Calculated properties

amorphous SiO2 slab bearing 4.1 OH per square nanometer of surface, band of the umbrella of CH3 bonded to Si (2 modes per cell) at the reacting site after the step O-H* + SiMe3(NEt2) → O-SiMe2(NEt2)* + CH4, computational cell 1.5 nm² in area; PBEsol (remark: not checked against measurements; one small patch, and a learned potential made the glass; the product may have lower forms); infrared intensity (per cell, field normal to the surface): 33 km/mol
hydroxylated m-HfO2(001) surface at a bridging OH coverage of 7.6 nm⁻², band of the Mo-O stretch of O bonded to Mo (one mode per cell) at the reacting site after the step O-H* + O-MoO2Cl* → (O)2MoO2* + HCl (earlier: MoO2Cl2 binds at O-H and loses Cl as HCl), computational cell 1.1 nm² in area; r2SCAN+rVV10 (remark: not checked against measurements; the product may have lower forms); infrared intensity (per cell, field normal to the surface): 120 km/mol